First-principles data

At the DFT (LDA) level, Ga2PN (P4/mmm) (remark: doubtful: the cell and its end members may not have kept one structure) shows a mixing energy relative to GaN and GaP in the Fm-3m structure of 408.1 meV/atom.